ordered Sc₀.₄In₀.₂Al₀.₄N (P1̄, no. 2) by DFT (r2SCAN) → atomic volume 10.6 Å³/atom
3R-Ta2CS2 (R-3m), +3% biaxial strain in the (0001) plane, other dimensions held by HSE06+D3(BJ) → theoretical energy band gap 0.00 eV
Be₈Ta₃Zr (Fmmm, no. 69) by SCAN+rVV10 → formation energy per atom -0.17 eV/atom
ordered Rb₀.₅Na₀.₅O₃ (C2/m, no. 12) by DFT (r2SCAN) → atomic volume 15.0 Å³/atom
C₅HfNb₂Si₂ (R3m, no. 160) by DFT (PBEsol) → formation energy per atom 0.06 eV/atom
Au₄Bi₄Cu (I4̄2m, no. 121) by v2-sregTM → near-Fermi-level density of states (DOS, window half-width ≈ 0.2 eV) 0.468 states/eV per atom
NbRb₂S₄V (P6̄m2, no. 187) by hybrid DFT (HSE06) → theoretical energy band gap 0.30 eV
CaO₈Rb₂Se₂ (R3̄m, no. 166), biaxial ε_∥ = -0.75%, (0001) plane by DSH → theoretical minimum vertical band gap 8.625 eV
Al₂As₈BiIn₈Sb (Pm, no. 6) by HSE12 → theoretical minimum vertical band gap 0.445 eV
Pt₄Sc₅Sn (P4/mmm, no. 123), [100] axis strained uniaxially by +1.6% by vdW-DF-cx → near-Fermi-level density of states (DOS, window half-width ≈ 0.2 eV) 0.653 states/eV per atom
Ge₂Mg (R3̄m, no. 166) by hybrid DFT (HSE06) → near-Fermi-level density of states (DOS, window half-width ≈ 0.2 eV) 0.226 states/eV per atom, average Fermi velocity 8.377 10⁵ m/s
CoIn (Pm3̄m, no. 221) by DFT (PBEsol) → total magnetic moment per atom 0.15 μB/atom